DFT results

1. Ta in Im-3m, vacancy-assisted iridium migration, replacing tantalum, with a tantalum-site vacancy as its partner: optB86b-vdW on r²SCAN geometries (remark: not checked against measurements) migration barrier in all three dimensions 1.99 eV, energy of the highest solute–vacancy exchange transition state above the lowest-energy solute–vacancy pair 1.99 eV, solute–vacancy binding energy (positive = attractive) 0.32 eV
2. PtAl2 in Fm-3m, vacancy-assisted zirconium migration, replacing aluminum, with an aluminum-site vacancy as its partner: RPBE on r²SCAN geometries (remark: not checked against measurements; activation energies built on it missed their lab check) migration barrier in all three dimensions 0.91 eV, energy of the highest solute–vacancy exchange transition state above the lowest-energy solute–vacancy pair 0.60 eV
3. HfN in Fm-3m, vacancy-assisted cadmium migration, replacing hafnium, with a hafnium-site vacancy as its partner: DFT (r2SCAN) (remark: not checked against measurements; activation energies built on it missed their lab check) migration barrier in all three dimensions 4.34 eV, energy of the highest solute–vacancy exchange transition state above the lowest-energy solute–vacancy pair 1.27 eV
4. MoC in P-6m2, vacancy-assisted iron migration, replacing carbon, with a carbon-site vacancy as its partner: optB86b-vdW on r²SCAN geometries (remark: not checked against measurements; a lower path may be missing; activation energies built on it missed their lab check) in-plane migration barrier, (001) plane 2.57 eV, upper bound on the barrier to 3D long-range migration, Em 4.43 eV, energy of the highest solute–vacancy exchange transition state above the lowest-energy solute–vacancy pair 2.49 eV
5. Au in Fm-3m, migration of the gold vacancy, host-atom diffusion: optB86b-vdW on r²SCAN geometries (remark: not checked against measurements) migration barrier in all three dimensions 0.58 eV
6. Pd2Si in P-62m, Nb migration by the interstitial mechanism: DFT (r2SCAN) (remark: not checked against measurements; a lower, disordered structure isn't counted) migration barrier Em (∥ [001]) 2.28 eV, migration barrier in all three dimensions 3.29 eV, solution energy at the highest saddle point, relative to bulk Nb 3.62 eV
7. NiAl in Pm-3m, vacancy-assisted scandium migration, replacing nickel, with a nickel-site vacancy as its partner: RPBE on r²SCAN geometries (remark: not checked against measurements; an upper bound; activation energies built on it missed their lab check) migration barrier in all three dimensions 2.45 eV, energy of the highest solute–vacancy exchange transition state above the lowest-energy solute–vacancy pair 0.95 eV
8. MoP in P-6m2, interstitial indium (In_{i}) diffusion: DFT (r2SCAN) (remark: not checked against measurements) in-plane migration barrier, (001) plane 2.14 eV, migration barrier in all three dimensions 2.70 eV, solution energy at the highest saddle point, relative to bulk In 9.98 eV, true interstitial energy above the ground-state configuration on a host lattice site 2.01 eV, direct interstitial hopping barrier (no intermediate substitutional configuration) 0.68 eV
9. Nb2N in P-31m, vacancy-assisted osmium migration, replacing niobium, with a niobium-site vacancy as its partner: RPBE on r²SCAN geometries (remark: not checked against measurements; activation energies built on it missed their lab check) in-plane migration barrier, (001) plane 2.95 eV, upper bound on the barrier to 3D long-range migration, Em 3.52 eV, energy of the highest solute–vacancy exchange transition state above the lowest-energy solute–vacancy pair 2.34 eV
10. MoN in Pnma, vacancy-assisted gallium migration, Mo-site substitution plus Mo vacancy, b < c < a cell convention: optB86b-vdW on r²SCAN geometries (remark: not checked against measurements; the perfect host can distort, which makes this less sure; a structure wasn't relaxed in its final electronic state; activation energies built on it missed their lab check) in-plane migration barrier, (100) plane 3.31 eV, upper bound on the barrier to 3D long-range migration, Em 3.61 eV, energy of the highest solute–vacancy exchange transition state above the lowest-energy solute–vacancy pair 0.99 eV
11. OsAl in Pm-3m, Ni migration by the vacancy mechanism, on Os's site, paired with a vacancy of Os: RPBE on r²SCAN geometries (remark: not checked against measurements; an upper bound; activation energies built on it missed their lab check) migration barrier in all three dimensions 2.87 eV, energy of the highest solute–vacancy exchange transition state above the lowest-energy solute–vacancy pair 2.09 eV
12. IrAl in Pm-3m, vacancy-assisted titanium migration, replacing aluminum, with an aluminum-site vacancy as its partner: PBEsol on r²SCAN geometries (remark: not checked against measurements; activation energies built on it missed their lab check) migration barrier in all three dimensions 3.47 eV, energy of the highest solute–vacancy exchange transition state above the lowest-energy solute–vacancy pair 3.47 eV